DFT results

AlBCu2S4 (space group I-4), (100) surface, film 7.6 angstroms in thickness by DFT (r2SCAN) => electron affinity 4.23 eV